| Crystal | Symmetry | Case | Method | Remark | Result |
|---|---|---|---|---|---|
| B3GaP4 | #156 | - | PBEsol | - | Θ_D (elastic) 724.3 K |
| HgZn3S3Te | R3m | -1.6% uniaxial strain along [1-100] | Stillinger-Weber (force field) | without LO-TO splitting | highest Γ-point phonon frequency 456 cm⁻¹ |